Simulation summary

When Cs2AlCl5 (P4/mmm) is calculated with DFT-r2SCAN, the mean electron mass is 0.57 electron masses.

We ran DFT-PBEsol on Ga$_{2}$RhMg$_{3}$ (Immm) (+2% uniaxial strain along [100], other dimensions held) (remark: without LO-TO splitting) and found that its top optical phonon is 291 cm⁻¹.

We ran rVV10 on InTi$_{2}$Si (P4/mmm) and found that its volume is 17.0 Å³ per atom.

We ran r²SCAN+SOC on TiRuAl (Cmcm) and found that its density of states within about 0.2 eV of the Fermi level is 0.592 states/eV per atom.